| Crystal | System | Method | (+1/0) donor level above the valence band [eV] | Donor ionization energy (+1/0) [eV] |
|---|---|---|---|---|
| ZB GaAs | molybdenum at an interstitial site, net spin moment: 1 μB for charge +1, 0 μB for charge 0 | DD-r²SCAN | 0.85 | 0.50 |